First-principles data

| Crystal | Symmetry | Functional | Volume [Å³ per atom] |
|---|---|---|---|
| MoPoO<sub>5</sub> | P-1 | r²SCAN | 13.7 |
| Pb2Mn2O7 | Fd-3m | r²SCAN | 11.5 |
| Sr<sub>2</sub>TeF<sub>2</sub> | P-3m1 | r2SCAN+rVV10 | 24.1 |
| LiAlN | P-3m1 | r²SCAN | 10.3 |
| Au<sub>2</sub>Nb<sub>4</sub>N<sub>3</sub> | R-3m | r²SCAN | 13.1 |
| Fe<sub>7</sub>Co<sub>11</sub> | P4/mmm | r²SCAN | 11.3 |
| W<sub>4</sub>Ga<sub>2</sub>C<sub>3</sub> | P6<sub>3</sub>/mmc | r²SCAN | 12.4 |
| YAgF<sub>4</sub> | Cm | r²SCAN | 12.8 |
| α-HfNI | - | r²SCAN | 24.7 |
| CuPt-type Ga<sub>2</sub>SbAs | - | r²SCAN | 25.8 |
| Ni<sub>7</sub>Al<sub>2</sub>O<sub>10</sub> | P-1 | r2SCAN+U | 9.2 |
| inverse perovskite La<sub>3</sub>SnN | - | r²SCAN | 26.7 |
| GdHfTaO6 | P21/c | r²SCAN | 12.7 |
| Ba<sub>2</sub>Ca<sub>2</sub>LaFe<sub>5</sub>O<sub>13</sub> | Ima2 | r2SCAN+U | 13.2 |
| ZnSBr2 | P2 | r²SCAN | 34.0 |
| RhTaO<sub>4</sub> | I4<sub>1</sub>md | r2SCAN+rVV10 | 11.1 |